Within a collision-limit estimate on r2SCAN-D4//PBE0-D3(BJ), the gas-phase reaction HfMe4 → HfMe3 + Me (remark: not checked against measurements) is found to have a log10 of the upper limit to the high-pressure-limit rate constant (s⁻¹) at 200 °C of -16.8, a log10 of the upper limit to the high-pressure-limit rate constant (s⁻¹) at 300 °C of -10.7 and a log10 of the upper limit to the high-pressure-limit rate constant (s⁻¹) at 400 °C of -6.3.